First-principles data

Within optB88-vdW//r2SCAN+rVV10, the reaction RuCp2 → C10H9Ru* + H* (by C-H scission, on the surface's metal atoms; RuCp2 = bis(cyclopentadienyl)ruthenium) at a full inhibitor layer of bis(dimethylamino)dimethylsilane (bound by SiMe2(NMe2)2 → SiC4H12N* + C2H6N*; 1.1 per nm²), less one molecule per cell, on bare TiN(100) (1.78 nm² cell) (remark: not checked against measurements; an unconfirmed saddle) is found to have a transition-state level, with the zero of energy at the separated reactants of 0.15 eV, a reaction barrier from the adsorbed state of 1.03 eV and an inhibitor-induced shift in transition-state energy (inhibited minus uninhibited surface, each at its best site) of -0.53 eV.
Within r2SCAN+rVV10, the reaction Si-O + H2 → Si-H + H-O of one molecule with one Si-O bond in carbon-doped oxide (SiCOH) with two CH3 for every three Si (amorphous Si27C18O45H54 model) (single typical site: bond length 1.64 Å, Si under attack with 3 O and 1 C neighbors, departing O with 2 Si neighbors and a bond angle of 138°) (remark: barely checked against measurements; the glass is a bond-switching model; probably about 0.2 eV too low, to judge by coupled cluster on molecules) is found to have a TS energy (relative to the isolated molecule and bare glass) of 2.74 eV and an activation barrier ΔE‡ referenced to the molecule's most stable precursor state at the bond of 2.80 eV.
Within rev-vdW-DF2//r2SCAN+rVV10, the reaction O-H* + Hf(MeCp)2Me(OMe) → O-Hf(MeCp)2Me* + MeOH (Hf(MeCp)2Me(OMe) = methoxo(methyl)bis(methylcyclopentadienyl)hafnium) at a full inhibitor layer of trimethoxy(propyl)silane (bound by Si(nPr)(OMe)3 + H* → SiC5H13O2* + CH4O; 2.8 per nm²), less one molecule per cell, on amorphous SiO2 film surface with an areal OH density of 4.1/nm² (A = 1.45 nm² per cell) (remark: not checked against measurements; one patch of a glass that a learned potential made; the slab has a lower form) is found to have a transition-state level, with the zero of energy at the separated reactants of 0.20 eV, a reaction barrier from the adsorbed state of 0.97 eV, an inhibitor-induced shift in transition-state energy (inhibited minus uninhibited surface, each at its best site) of 0.92 eV and a reaction energy between isolated reactants and isolated products of 0.16 eV.
The reaction Hf(OtBu)4 → C16H35HfO4* + H* (by C-H scission; Hf(OtBu)4 = tetrakis(tert-butoxo)hafnium) at a full inhibitor layer of acetic acid (bound by AcOH → C2H3O2* + ½ H2; 7.4 per nm²) on bare W(110) (1.48 nm² cell) was studied in rev-vdW-DF2//r2SCAN+rVV10 (remark: not checked against measurements; from a constrained structure, not a true saddle; the inhibitors move aside, over an unknown barrier), where its transition-state level, with the zero of energy at the separated reactants equals 5.03 eV, its reaction barrier from the adsorbed state equals 5.65 eV and its inhibitor-induced shift in transition-state energy (inhibited minus uninhibited surface, each at its best site) equals 7.26 eV.